DFT results

r²SCAN+rVV10 run on Ba₃Zn₂Sb₄ (space group C2/m), (20-1) slab finished: surface formation energy = 0.52 J/m²
r²SCAN+rVV10 run on Sb4Te3 (space group R-3m), (0001) surface finished: surface formation energy = 0.21 J/m²
r²SCAN run on SrZnPF (space group P4/nmm), (101) slab finished: surface formation energy = 0.75 J/m²
r²SCAN run on double perovskite NaLa₂TaO₆, (011) slab finished: surface formation energy = 0.97 J/m²
r²SCAN+rVV10 run on ZnAl₂GeN₄ (space group Pmn2₁), (110) slab finished: surface formation energy = 2.25 J/m²
r²SCAN run on Hg₂CdS₃ (space group Cc), (010) slab finished: surface formation energy = 0.30 J/m²
r²SCAN run on MnRu₃ (space group P6₃/mmc), (20-21) slab finished: surface formation energy = 2.67 J/m²
r²SCAN run on TaGa₂ (space group Pnma), (013) slab finished: surface formation energy = 1.25 J/m²
r²SCAN run on SrAg₂In₃ (space group C2/m), (001) slab finished: surface formation energy = 0.75 J/m²
r²SCAN run on Ga₈BiAs₇ (space group F-43m), (111) slab (remark: may be polar) finished: surface formation energy = 0.89 J/m²
GGA-PBEsol run on HfRuGa (space group P-62m), (11-21) slab finished: surface formation energy = 2.16 J/m²
r²SCAN run on strontium pyroniobate (space group P-1), (001) slab finished: surface formation energy = 0.72 J/m²
r²SCAN+rVV10 run on KPb₄S₅ (space group I4/m), (110) slab finished: surface formation energy = 0.40 J/m²
r²SCAN run on LaMg₆Sn₂ (space group P4/mmm), (103) slab finished: surface formation energy = 0.72 J/m²
r²SCAN+rVV10 run on AgHg₂BSe₄ (space group I-42m), (102) slab finished: surface formation energy = 0.34 J/m²
r²SCAN+rVV10 run on Sr₅Sn₂As₆ (space group Pbam), (100) slab finished: surface formation energy = 0.62 J/m²
r²SCAN+U run on Gd₃CuO₆ (space group P-1), (110) slab finished: surface formation energy = 1.08 J/m²
r²SCAN run on HfSnO4 (space group Cmmm), (010) surface finished: surface formation energy = 1.40 J/m²
r²SCAN+rVV10 run on In₈Se (space group I4/mmm), (301) slab finished: surface formation energy = 0.34 J/m²
r²SCAN run on Sc₄HfN₅ (space group I4/mmm), (112) slab finished: surface formation energy = 1.84 J/m²
r²SCAN run on Fe₅Co₄Ge (space group R-3m), (11-20) slab finished: surface formation energy = 2.44 J/m²
r²SCAN run on Sr2ZrPt7Ge3 (space group I-4m2), (001) surface finished: surface formation energy = 1.11 J/m²
r²SCAN run on AgZn₂AlTe₄ (space group I-4), (100) slab finished: surface formation energy = 0.63 J/m²
r²SCAN run on Cd4O3S (space group I-42m), (102) surface finished: surface formation energy = 0.69 J/m²
r²SCAN run on aluminum arsenite (space group Pnma), (201) slab (remark: perhaps lowered by a distortion) finished: surface formation energy = 0.36 J/m²
r²SCAN run on Ta₃Nb₂ (space group I4/mmm), (105) slab finished: surface formation energy = 2.41 J/m²
r²SCAN run on Sr2MnRuO6 (space group I4/m), (001) surface finished: surface formation energy = 1.10 J/m²
r²SCAN run on SrLaNiRuO₆ (space group Pc), (11-1) slab (remark: may be polar) finished: surface formation energy = 1.48 J/m²
r²SCAN run on Sc₂InS₄ (space group Fd-3m), (310) slab finished: surface formation energy = 0.47 J/m²
r²SCAN run on Mo4Ru (space group R-3m), (0001) surface finished: surface formation energy = 2.95 J/m²
r²SCAN run on BaGa(BO₃)F₂ (space group P6₃/m), (11-24) slab finished: surface formation energy = 0.88 J/m²
r²SCAN run on 10H-silicon carbide (space group P3m1), (10-10) slab (remark: may be polar) finished: surface formation energy = 3.47 J/m² [experiment: SiC (hexagonal, P63mc): mean surface energy 3 J/m²]